## Al4FeLa in Pmma
r2SCAN, for the best-conducting or the mean polarisation results
remark: above a zero of ε1 at 0.35 eV that is too damped to count
energy of the lowest plasmon for the best-conducting or the mean polarisation: 14.18 eV

## N4TaY3 in Cmmm
r2SCAN meta-GGA results
net moment: 0.00 μB/atom

## MgCd2S3 in Cmc21
r2SCAN meta-GGA results
lattice thermal conductivity in its best direction at 300 K by the Boltzmann equation in r2SCAN: 7.57 W/(m K)

## BaGeTeO6 in P312, (10-11) surface
r2SCAN+rVV10 results
remark: may be polar
surface energy: 1.04 J/m2

## AsCuGeSe in Pmn21
HSE06 hybrid DFT results
calculated band gap: 0.09 eV

## Ta4W in I4/m, wavelength: 1064, thickness: 10
DFT (PBEsol) results
yellowness b*: 0.0
chroma C*: 0.0
share of sunlight that a flat surface absorbs: 34 %
transmittance of daylight through a film 10 nm thick: 25 %
width of the hyperbolic range of photon energy: 0.00 eV
contrast of the reflectance between polarisations at 1064 nm: 2 points

## HfNi4P2 in P42/mnm
Eliashberg theory (on r2SCAN's linear response, with PBEsol's spin-orbit correction) results
Sommerfeld coefficient γ in r2SCAN, with any correction for spin-orbit coupling: 18.57 mJ/(mol K²)
superconducting temperature by anisotropic Eliashberg theory in r2SCAN, with any correction for spin-orbit coupling: 0.7 K
electron-phonon coupling λ: 0.41
superconducting temperature by isotropic Eliashberg theory: 0.4 K
London penetration depth without defects in r2SCAN, with any correction for spin-orbit coupling: 70 nm
coherence length without defects: 583 nm

## Y3TaO7 in C2221
HSE06 hybrid DFT results
net moment: 0.00 μB/atom

## Cd2S4Si(001) in I-4
r2SCAN+rVV10 results
surface energy: 0.64 J/m2

## BCrO4Pb in Pnma
r2SCAN+U results
shear modulus: 49 GPa
Young's modulus: 124 GPa

## beta-Ag2Te in P21/c
r2SCAN+rVV10, with independent particles results
film's extinction coefficient k at 365 nm: 2.55
film's refractive index n at 365 nm: 3.05

## Ca2HfO4 in Pbam
r2SCAN meta-GGA results
lattice thermal conductivity in its best direction at 300 K by the Boltzmann equation in r2SCAN: 14.84 W/(m K)

## Bi4Hf5 in P63/mcm
r2SCAN meta-GGA results
volume: 23.4 Å³/atom

## As4BePb2Zn in I-4, temperature: 300
HSE06 hybrid DFT results
share of the heat-carrying phonons' scattering that is by four-phonon collisions at 300 K by the Boltzmann equation in HSE06: 10.8 %
free path beyond which half of the heat is carried at 300 K by the Boltzmann equation in HSE06: 223.1 nm

## Mn3Co4Si in I4/mmm
r2SCAN meta-GGA results
bulk modulus: 220 GPa

## Ag2Ga2SSe3 in C2
r2SCANh results
energy of formation: -0.61 eV/atom